Compound & Symmetry & Case & Functional & Net spin on the atom (in its Voronoi cell) [electrons] \\
\hline
diamond cubic Si & Fd3̄m & Al–vacancy pair (Va(Si)–Al(Si)), charge -2, spin 1/2, about C2h symmetry, nucleus: Si with 4 Si at 2.35 to 2.36 Å, 3.97 Å from the atom with the most spin, mean of 4 alike & DD-PBE0 on HSE06 geometries & 0.015 \\